With r2SCAN, we obtain for AlAu4Ga2Sr (R-3m) an enthalpy of formation of -0.45 eV atom⁻¹.
Calculations on Ca2GaGe (P21/m) with r2SCAN yield an enthalpy of formation of -0.69 eV atom⁻¹.